DFT results

Crystal; Symmetry; Case; Method; Remark; Result; lab value
Cu3Si; P63/mmc; -; r²SCAN; -; "ρ 7.80 g/cm3; formation energy with respect to competing phases 24 meV/atom; crystal binding energy relative to isolated atoms 4.14 eV per atom; density of states at the Fermi level 0.25 per eV per atom"; -
CaPtSi3; I4mm; -; r²SCAN; -; "ρ 6.04 g/cm3; formation energy with respect to competing phases 12 meV/atom; crystal binding energy relative to isolated atoms 5.04 eV per atom; density of states at the Fermi level 0.27 per eV per atom"; -
Ca2Cu2Si; C2/c; -; r²SCAN; -; cell volume per atom 19.5 A^3/atom; -
Na4Ti5O12; P-3; -; r²SCAN; -; total magnetic moment per atom 0.00 μB/atom; -
RbTl2GeS3; C2/m; -; derived from DFT (r²SCAN); -; r²SCAN bandgap before the G₀W₀ correction 1.88 eV; -
Mn2Fe3Al; Cmmm; -; r²SCAN; -; bulk modulus B 132 GPa; -
Ba2Sn2Bi; Cmmm; -; r²SCAN; -; "shear modulus 15 GPa; E 40 GPa"; -
Ag2B2TeSe3; C2; -; HSE06; -; calculated band gap E_g 2.18 eV; -
Ba2Sr(CO3)3; P63mc; -; diffusion Monte Carlo on cohesion (with LDA's fixed nodes, against r²SCAN); -; diffusion Monte Carlo correction to the cohesive energy -0.10 eV per atom; -
NdNi2Cd20; Fd-3m; -; r²SCAN; 4f moments left out; total magnetic moment per atom 0.00 μB/atom; -
La3MoO6; R-3; -; r²SCAN+U; the magnetic order is undecided; total magnetic moment per atom 0.00 μB/atom; -
FeTaTe3; P21/m; -; r²SCAN+rVV10; -; total magnetic moment per atom 0.00 μB/atom; -
YbNbO4; C2/c; -; r²SCAN; the magnetic order is undecided; total magnetic moment per atom 0.17 μB/atom; -
GdCoGa5; P4/mmm; (1 0 3) facet; r²SCAN; -; γ_surf 1.27 J m⁻²; -
CaSc2O; P63/mmc; nonmagnetic calculation; r²SCAN; -; "shear modulus 17.8 GPa; E 48.7 GPa"; -
C6O2F4 (fluoranil); P21/c; (1 0 0) facet; r²SCAN+rVV10; -; γ_surf 0.10 J m⁻²; -
GaSb (gallium antimonide); -; -; GW (G0W0@r²SCAN); -; calculated band gap E_g 0.92 eV; band gap 0.7 eV (ZnS type, 298 K)
LiMnAlF6; P-31c; -; r²SCAN+rVV10; -; "largest local moment 4.29 μ_B; spontaneous magnetization 0.00 T; energy of the lowest non-ferromagnetic order relative to the ferromagnetic state -1 meV per magnetic atom"; -
perovskite neodymium scandate; -; -; r²SCAN; -; "shear modulus 88.4 GPa; E 227 GPa"; -
Cu3AsSe4; Pmn21; (1 1 0) facet; r²SCAN; -; E_vac − E_VBM 4.92 eV; -
Li4Ti9O20; I41/a; double counting: following, bands: pbesol, kelvin: 600; PBEsol+DMFT at 600 K with no U on the anions; -; percentage of magnetic-ion-derived states at the poorer edge of the DMFT gap E_g, reported as 0 if E_g is zero or set by a wide band 0.00 %; -
MnGaGe; P4/nmm; -; PBEsol+DMFT at 600 K with a fixed double counting; -; "percentage of magnetic-ion-derived states at the poorer edge of the DMFT gap E_g, reported as 0 if E_g is zero or set by a wide band 0.00 %; average long-lived magnetic moment of the Mn atoms from DMFT 2.55 μ_B"; -
La6TcO12; R-3; -; r²SCAN; -; cell volume per atom 16.0 A^3/atom; -
MoP4 (molybdenum tetraphosphide); C2/c; -; r²SCAN; -; bulk modulus B 143 GPa; -